compound, system, functional, remark, result
a-InGaZnO4 cooled at a rate of 270 × 10¹² K/s, "O atom (bonded to 3 Ga; to 2 Ga and 1 Zn without the defect; 2.01 Å from the defect) at an O vacancy (charge +2; the missing O was bonded to 1 Ga and 2 Zn; nearest metals Ga at 2.0 Å, Ga at 3.0 Å, Zn at 3.0 Å, Zn at 3.0 Å and Ga at 3.1 Å)", r2SCAN meta-GGA, such values missed their lab check; a learned potential made the glass; includes a lasting rearrangement of the glass, quadrupole coupling C_Q of ¹⁷O 5.92 MHz; field-gradient asymmetry η 0.22
amorphous phase of In-Ga-Zn-O with 1:3:2 cation stoichiometry, "O atom (bonded to 1 In, 1 Ga and 1 Zn; 2.83 Å from the defect) at an O vacancy (charge 0; the missing O was bonded to 2 In, 1 Ga and 1 Zn; nearest metals In at 1.8 Å, In at 1.9 Å, Ga at 2.2 Å, Zn at 2.5 Å and Ga at 3.6 Å)", r2SCAN meta-GGA, such values missed their lab check; a learned potential made the glass, quadrupole coupling C_Q of ¹⁷O 4.69 MHz; field-gradient asymmetry η 0.65
amorphous phase of In-Ga-Zn-O with 1:1:2 cation stoichiometry, "O atom (bonded to 2 Ga and 2 Zn; to 1 In, 1 Ga and 1 Zn without the defect; 1.94 Å from the defect) at an O vacancy (charge +2; the missing O was bonded to 2 Ga and 1 Zn; nearest metals Zn at 1.9 Å, Ga at 2.2 Å, Zn at 2.5 Å, Zn at 2.6 Å and Ga at 2.9 Å)", LAK on r²SCAN geometries, such values missed their lab check; a learned potential made the glass; includes a lasting rearrangement of the glass, quadrupole coupling C_Q of ¹⁷O 3.69 MHz
amorphous oxide of In and Zn in the atomic ratio 2:1, "O atom (bonded to 2 In and 2 Zn at 1.97 to 2.30 Å), pristine structure from quench run 2", LAK on r²SCAN geometries, such values missed their lab check; a learned potential made the glass, quadrupole coupling C_Q of ¹⁷O 2.25 MHz